According to DD-PBE0 on HSE06 geometries, As on the Si site complexed with a Si vacancy defect (AsSi–VSi) in 4H-SiC (space group P63mc, hexagonal) (4H polytype, charge -2, spin 1/2, on the quasi-cubic site of Si and the quasi-cubic site of Si, about C1 symmetry, nucleus: C with 3 Si at 1.83 to 1.84 Å, with the most spin) has an isotropic ¹³C hyperfine coupling a of 101 MHz, an axial ¹³C hyperfine coupling b (A∥ = a + 2b) of 55.5 MHz and a net spin on the atom (in its Voronoi cell) of 0.630 electrons. At the HSE06 level, Cl on C's site in C (space group Fd-3m) (charge +1, spin 1, about C2v symmetry, nucleus: C with 4 C at 1.52 to 1.55 Å, 2.25 Å from the atom with the most spin, mean of 4 alike) shows an isotropic ¹³C hyperfine coupling a of 17.6 MHz, an axial ¹³C hyperfine coupling b (A∥ = a + 2b) of 1.57 MHz, a net spin on the atom (in its Voronoi cell) of 0.029 electrons, a net s spin on the atom (in its PAW sphere) of 0.005 electrons and a net p spin on the atom (in its PAW sphere) of 0.012 electrons.